Simulation summary

Calculations on Al2NiSi in P-3m1 with DFT-r2SCAN yield a Fermi-level DOS projected onto Ni 3d orbitals (per eV per Ni atom) of 0.21, a Fermi-level DOS projected onto Al 3p orbitals (per eV per Al atom) of 0.18 and a Fermi-level DOS projected onto Si 3p orbitals (per eV per Si atom) of 0.20. Calculations on Ni3NbP2 in Pm with DFT-r2SCAN yield a density of states at the Fermi level of 0.34 per eV per atom. With DFT-r2SCAN, we obtain for MgRuRhSi in F-43m an imaginary part of the dielectric constant due to interband transitions at 3 eV of 12 and an imaginary part of the dielectric constant due to interband transitions at 5 eV of 5.4. With DFT-r2SCAN, we obtain for RhAcRbO3 in C2/m a distance between the nearest rhodium and oxygen atoms of 1.97 Å, a distance between the nearest actinium and oxygen atoms of 2.50 Å and a distance between the nearest rubidium and oxygen atoms of 2.92 Å. With DFT-HSE06, we obtain for Ag3Br3F in Cmcm a theoretical E_gap of 0.00 eV. With r²SCAN+rVV10, we obtain for (C2H10N2)(C4H2O4) in P-1 an elastic stiffness constant C45 of 0.3 GPa, an elastic stiffness constant C46 of 7.6 GPa and an elastic stiffness constant C56 of -4.1 GPa. Calculations on CsNa3N4O12 in R32 with DFT-r2SCAN yield an abs(CQ) for Na of 0.835 MHz and a Na NQR frequency ν_NQR (highest line) of 0.463 MHz. Calculations on Cu4CrS4 in I-42m with DFT-r2SCAN yield a logarithmic volume derivative of the magnetic moment of 0.78 and a K of 81.6 GPa.